Rh2TiSn (space group P4/mmm) / r2SCAN / elastic shear modulus 60 GPa / Young's modulus (Y) 164 GPa
Ga₃CoO₆ (space group P2₁/m, monoclinic) / r2SCAN / bulk modulus B0 190 GPa
ZnGeO₃ (space group C2/c, monoclinic) / HSE06 / ΔEf -1.64 eV/atom
SbB4As3O16 (space group I-4) / r2SCAN0 / V/N 11.7 Å^3/atom
TaRbCs₃O₄ (space group Ima2, orthorhombic) / r2SCAN+rVV10 (remark: the magnetic order is undecided) / total magnetic moment per atom 0.07 μB per atom
VW2O6 (space group P42/mnm), (100) surface / r2SCAN / surface energy σ 1.27 J/m2
Pt2SnGe (space group Pmmn) / r2SCAN / elastic shear modulus 48 GPa / Young's modulus (Y) 131 GPa
Hf3GaN (space group Cmcm), (011) surface / r2SCAN / WF 3.75 eV
Te₂Se (space group P3̄m1, trigonal) / rev-vdW-DF2 / ρ_calc 6.43 g/cm3 / energy above the convex hull of competing phases 42 meV per atom / DOS at EF 0.32 per eV per atom
Bi₃CuZr₂ (space group P4̄m2, tetragonal) / r2SCAN+rVV10 (remark: the magnetic order is undecided) / total magnetic moment per atom 0.04 μB per atom
Y3ThGe3 (space group R3c) / r2SCAN / bulk modulus B0 72 GPa
Co₈Ge (space group C2/m, monoclinic) / r2SCAN / site magnetic moment (max.) 1.96 Bohr magnetons / μ_0M_s 1.63 T / modulus of the electron spin polarization P(EF) 57 % / lowest energy among non-FM spin configurations, referenced to FM 15 meV per magnetic atom